First-principles data

BeCd2SeTe2(100) surface (I-4m2), 4.2-Å-thick slab by MS0 → electron affinity 3.26 eV
BiCd9Mg6Se14 (Cm) by DFT (PBEsol) (remark: doubtful) → largest spin moment on one atom 0.056 μB
Sb2SnSe5 (P1), neutral Sb vacancy (site 1 of 2), 32-atom cell by mBEEF → net spin moment of the cell 0.999 μB, largest spin moment on one atom 0.327 μB
La4ScY4(001) surface (I4/mmm), 10.1-Å-thick slab by hybrid DFT (HSE06) (remark: doubtful: it includes the strain energy of another functional's geometry) → surface energy 0.81 J/m2
La3LuO6 (Pm), neutral La vacancy (site 2 of 3), 30-atom cell by DFT (PBEsol) (remark: doubtful) → net spin moment of the cell 3 μB
Sb2Sc6Zn (P-62m), Hf at the Sc position (HfSc) (12-fold site), 16.7% Hf doping by DFT (r2SCAN) → density of states within about 0.4 eV of the Fermi level 1.121 states/eV per atom
Al3La3Si2Zn(10-10) surface (P-62m), 12.5-Å-thick slab by DFT (PBEsol) → surface energy 1.14 J/m2
Zr12PdIn3 (P4/mmm) by WC → density of states within about 0.4 eV of the Fermi level 1.049 states/eV per atom
Pt7Cu (Fm-3m), Ir substituting for Pt (next to 12 Pt), 1 in 28 by DFT (r2SCAN) → density of states within about 0.4 eV of the Fermi level 1.107 states/eV per atom
ordered Hf0.25Zr0.75N(110) surface (P4/mmm), 4.5-Å-thick slab by DFT (r2SCAN) → surface energy 1.58 J/m2
Sc4SeS3 (Pm-3m), neutral Se vacancy, 32-atom cell, from the pure elements by rSCAN (remark: doubtful: it includes the strain energy of another functional's geometry) → defect formation energy 3.40 eV
Co6Fe5Si (Immm) by hybrid DFT (HSE06) → theoretical band gap 0.00 eV